At the r2SCAN+rVV10 level, cubic AuIr2Te4 (Fd-3m) shows an interband imaginary permittivity ε″ at 3 eV of 14 and an interband imaginary permittivity ε″ at 5 eV of 9.9. According to r2SCAN, cubic CY3Zn (Pm-3m) has an interband imaginary permittivity ε″ at 0.5 eV of 35, an interband imaginary permittivity ε″ at 0.75 eV of 18, an interband imaginary permittivity ε″ at 1 eV of 14, an interband imaginary permittivity ε″ at 1.25 eV of 12, an interband imaginary permittivity ε″ at 1.5 eV of 12 and an interband imaginary permittivity ε″ at 2 eV of 12.